## Ge2Sb4Se3Te5 (space group Cm, monoclinic), freestanding sheet, 1L nanosheet
rev-vdW-DF2 results
energy of formation: -0.1 eV per atom